{"compound": "DySI", "space_group": "Pmmn", "system": "(013) surface, ending in I over Dy, I, S, S and Dy, from the bulk band edges", "method": "r²SCAN+rVV10", "remark": "4f levels left out", "electron affinity [eV]": 3.7}